DFT results

Formula  System  Method  Remark  Initial-state Ga 1s binding-energy shift (relative to its element's mean in the defect-free film) [eV]  Initial-state Ga 1s binding-energy shift (relative to the same atom without the defect) [eV]
amorphous In-Ga-O with In:Ga = 1:5  Ga atom (bonded to 4 O; 3.15 Å from the defect) at an O vacancy with two H 3.9 and 4.1 Å away (charge 0; as two H on metals; the missing O was bonded to 3 Ga; the metals nearest to the vacant site are Ga at 2.1 Å, Ga at 2.1 Å, Ga at 2.8 Å, Ga at 2.9 Å and Ga at 2.9 Å)  DFT (r2SCAN)  not checked against measurements; a learned potential made the glass; includes a lasting rearrangement of the glass; with the core hole its sign may differ  0.09  0.06
amorphous Ga-Zn-O with Ga:Zn = 5:1  Ga atom (bonded to 4 O; 3.29 Å from the defect) at an O vacancy holding one H (charge +1; as H on metal; the missing O was bonded to 2 Ga and 1 Zn; nearest metals Ga at 2.0 Å, Ga at 2.0 Å, Zn at 2.6 Å, Ga at 3.1 Å and Ga at 3.3 Å)  DFT (r2SCAN)  not checked against measurements; a learned potential made the glass; without the cell's charged background, about 0.2 eV higher per unit of positive charge; with the core hole its sign may differ  0.43  0.19
amorphous In-Ga-Zn oxide (In:Ga:Zn = 1:4:1)  Ga atom (bonded to 5 O; 3.86 Å from the defect) at an O vacancy holding one H (charge -1; as H on metal; the missing O was bonded to 1 In, 2 Ga and 1 Zn; nearest metals Zn at 2.1 Å, In at 2.2 Å, Ga at 2.2 Å, Ga at 2.8 Å and Zn at 3.1 Å)  DFT (r2SCAN)  not checked against measurements; a learned potential made the glass; it may ionize in a larger cell; metals trap two of the electrons, and in HSE06 such forms are almost never as stable as charge +1; without the cell's charged background, about 0.2 eV higher per unit of positive charge; with the core hole its sign may differ  0.23  0.21
Ga2O3 in the amorphous phase  Ga atom (bonded to 6 O; 3.46 Å from the defect) at an O vacancy holding one H (charge +1; as H on metal; the missing O was bonded to 3 Ga; nearest metals Ga at 1.9 Å, Ga at 1.9 Å, Ga at 2.2 Å, Ga at 3.2 Å and Ga at 3.4 Å)  DFT (r2SCAN)  not checked against measurements; a learned potential made the glass; without the cell's charged background, about 0.2 eV higher per unit of positive charge; with the core hole its sign may differ  -0.56  -0.01